{"formula": "near-interface oxygen vacancy in a-SiO2/a-InGaZnO4, structural model 2", "case": "1.3 Å into the amorphous InGaZnO4 from interface 2", "xc": "HISS", "remark": "one site in one model; the glass itself may hold the carrier; a lower structure may be missing; the same calculation in HSE06 missed its lab check", "ε(+2/0) − E_VBM, a-InGaZnO4 [eV]": 3.33}
{"formula": "oxygen vacancy with incorporated nitrogen near the interface between amorphous Al2O3 and the amorphous InGaZnO4 beneath it", "case": "0.4 Å into the amorphous Al2O3 from interface 2", "xc": "TASK", "remark": "one site in one model; a metastable level in HSE06; includes a wider rearrangement of the stack; the same calculation in HSE06 missed its lab check", "ε(+3/+2) − E_VBM, a-InGaZnO4 [eV]": 0.92, "ε(+2/+1) − E_VBM, a-InGaZnO4 [eV]": 0.48, "ε(+1/0) − E_VBM, a-InGaZnO4 [eV]": 1.24}